Simulation summary

| Compound | Case | Functional | Remark | E<sub>TS</sub> − E<sub>IS</sub>, with the adsorbed reactant as initial state [eV] |
|---|---|---|---|---|
| the reaction NbF5* → NbF4* + F* on Si-terminated NbSi2(10-12) precovered with 6.5 CH3 per nm² | 1.53 nm² cell | RPBE//rev-vdW-DF2 | the surface itself rearranges; an adsorbed state may be short-lived; the layer rearranges into a higher form than its reference, and a lower one may exist; may include a further rebuilding of the surface; only an estimate, as no saddle converged; the reactant is unbound in this method, so this means little | 2.33 |